SnGeSTe in Pm
functional: TPSS
hole mass (harmonic mean over directions): 0.276 m_e

rhombohedral barium metasilicate (BaSiO3) in R-3m, -1.5% biaxial strain parallel to (0001)
functional: r²SCAN
hole mass (harmonic mean over directions): 2.052 m_e
mean in-plane stress, positive in tension: -5.958 GPa

cubic carbon diselenide (CSe2) in Pa-3, under 3 GPa pressure
functional: rVV10
hole mass (harmonic mean over directions): 0.731 m_e

tetragonal Bi5Ir5Ta4 in I-4
functional: mBJ
hole mass (harmonic mean over directions): 0.676 m_e

rhombohedral AlSc5YN7 in R3m
functional: r²SCAN
hole mass (harmonic mean over directions): 0.405 m_e

monoclinic zirconium(IV) molybdate (ZrMo2O8) in C2/m, uniaxial [001] strain of -0.8%
functional: TASK
hole mass (harmonic mean over directions): 2.450 m_e

orthorhombic Zr2SrBaO6 in Imm2, uniaxial [100] strain of +2%
functional: AM05
remark: doubtful
hole mass (harmonic mean over directions): 2.418 m_e

3R-MoSe2 in R3m, +2% uniaxial strain along [0001]
functional: LAK
hole mass (harmonic mean over directions): 1.013 m_e
experiment: MoSe2 (phase not stated): hole mass = 0.75 m_e (monolayer, spin-resolved, heavier of two spin-split valence bands)

cubic NbGaPb2O6 in Fm-3m
functional: MS0
hole mass (harmonic mean over directions): 0.467 m_e

trigonal CoCdCsH6 in P312, under 9 GPa pressure
functional: MN12-L
remark: doubtful
hole mass (harmonic mean over directions): 1.762 m_e

Mg2HgSSe2 in Cmc21, on the lattice of Cd2HgSSe2
functional: r²SCAN
hole mass (harmonic mean over directions): 0.500 m_e

tetragonal SnZn2Se4 in I-4
functional: mBJ
hole mass (harmonic mean over directions): 0.432 m_e